Computed values

- Ti2Mo(001) in I4/mmm, thickness t = 14.1 Å: DFT (r2SCAN) ⟨dNN⟩ 2.680 Å, distance between the top and bottom atomic planes of the slab 12.29 Å, shortest interatomic contact 2.651 Å
- CoIn(10-10) in P6/mmm, thickness t = 10.4 Å: DFT (r2SCAN) ⟨dNN⟩ 2.531 Å, distance between the top and bottom atomic planes of the slab 9.267 Å, shortest interatomic contact 2.421 Å
- W2TiVO8(010) in Imm2, thickness t = 10.1 Å: DFT (PBEsol) (remark: doubtful) ⟨dNN⟩ 1.900 Å, distance between the top and bottom atomic planes of the slab 9.401 Å, shortest interatomic contact 1.794 Å
- Ga3AlN4(11-20) in R3m, thickness t = 4.7 Å: hybrid DFT (HSE06) ⟨dNN⟩ 1.847 Å, distance between the top and bottom atomic planes of the slab 3.261 Å, shortest interatomic contact 1.784 Å
- HfAuAl(10-10) in P-62m, thickness t = 11.7 Å: DFT (r2SCAN) ⟨dNN⟩ 2.653 Å, distance between the top and bottom atomic planes of the slab 10.23 Å, shortest interatomic contact 2.568 Å
- GaAl2N3(100) in I-4m2, thickness t = 9.4 Å: hybrid DFT (HSE06) ⟨dNN⟩ 1.855 Å, distance between the top and bottom atomic planes of the slab 7.841 Å, shortest interatomic contact 1.777 Å
- CdZn3S4(100) in Pmn21, thickness t = 9.6 Å: DFT (r2SCAN) ⟨dNN⟩ 2.319 Å, distance between the top and bottom atomic planes of the slab 8.303 Å, shortest interatomic contact 2.249 Å
- Y3Sc7(110) in C2/m, thickness t = 9.0 Å: DFT (r2SCAN) ⟨dNN⟩ 3.165 Å, distance between the top and bottom atomic planes of the slab 7.806 Å, shortest interatomic contact 3.101 Å
- Ni2CuAl5(11-20) in R3m, thickness t = 5.6 Å: DFT (r2SCAN) ⟨dNN⟩ 2.420 Å, distance between the top and bottom atomic planes of the slab 4.348 Å, shortest interatomic contact 2.298 Å
- Cd3ZnS3Te(010) in Cm, thickness t = 4.1 Å: hybrid DFT (HSE06) ⟨dNN⟩ 2.405 Å, distance between the top and bottom atomic planes of the slab 3.149 Å, shortest interatomic contact 2.257 Å
- RbCuO2(100) in C2/c, thickness t = 12.7 Å: DFT (r2SCAN) ⟨dNN⟩ 2.053 Å, distance between the top and bottom atomic planes of the slab 11.18 Å, shortest interatomic contact 1.813 Å
- LaZnPO(100) in P4/nmm, thickness t = 10.0 Å: hybrid DFT (HSE06) ⟨dNN⟩ 2.349 Å, distance between the top and bottom atomic planes of the slab 8.114 Å, shortest interatomic contact 2.240 Å
- Co3Ni(001) in Pmmn, thickness t = 12.8 Å: DFT (r2SCAN) ⟨dNN⟩ 2.428 Å, distance between the top and bottom atomic planes of the slab 11.25 Å, shortest interatomic contact 2.390 Å
- Li3LaAs2(10-10) in P-3m1, thickness t = 18.7 Å: hybrid DFT (HSE06) ⟨dNN⟩ 2.633 Å, distance between the top and bottom atomic planes of the slab 17.55 Å, shortest interatomic contact 2.385 Å
- VNi8(110) in I4/mmm, thickness t = 10.4 Å: DFT (r2SCAN) ⟨dNN⟩ 2.411 Å, distance between the top and bottom atomic planes of the slab 8.667 Å, shortest interatomic contact 2.372 Å
- Bi2SbTe in R-3m, (11-20) surface, 6.9 Å film: DFT (PBEsol) ⟨dNN⟩ 3.099 Å, distance between the top and bottom atomic planes of the slab 4.468 Å, shortest interatomic contact 3.080 Å
- Ta2NiAl3(10-10) in P63/mmc, thickness t = 8.8 Å: DFT (r2SCAN) ⟨dNN⟩ 2.574 Å, distance between the top and bottom atomic planes of the slab 7.600 Å, shortest interatomic contact 2.442 Å
- CrZrTaC3(010) in Imm2, thickness t = 6.7 Å: DFT (r2SCAN) ⟨dNN⟩ 2.160 Å, distance between the top and bottom atomic planes of the slab 4.546 Å, shortest interatomic contact 2.056 Å
- LaO, (110) film, about 10 Å thick, with Er for the outermost La: DFT (PBEsol) ⟨dNN⟩ 2.218 Å, out-of-plane distance between the outermost atoms 8.570 Å, nearest-neighbor distance between a substituted site and the rest of the film 2.119 Å
- Nb2MoZn in P4/mmm, (110) surface, 9.2 Å film: DFT (r2SCAN) ⟨dNN⟩ 2.685 Å, distance between the top and bottom atomic planes of the slab 7.259 Å, shortest interatomic contact 2.641 Å
- LaPtAuAl5(100) in Imm2, thickness t = 8.3 Å: DFT (r2SCAN) ⟨dNN⟩ 2.573 Å, distance between the top and bottom atomic planes of the slab 6.343 Å, shortest interatomic contact 2.392 Å
- Fr2Pd3Te4(110) in Fmmm, thickness t = 8.9 Å: DFT (r2SCAN) ⟨dNN⟩ 2.887 Å, distance between the top and bottom atomic planes of the slab 8.616 Å, shortest interatomic contact 2.514 Å
- CoPd2(100) in C2/m, thickness t = 9.7 Å: DFT (PBEsol) ⟨dNN⟩ 2.485 Å, distance between the top and bottom atomic planes of the slab 8.952 Å, shortest interatomic contact 2.404 Å
- V2GaC(11-20) in R-3m, thickness t = 4.4 Å: DFT (r2SCAN) ⟨dNN⟩ 2.116 Å, distance between the top and bottom atomic planes of the slab 2.957 Å, shortest interatomic contact 1.930 Å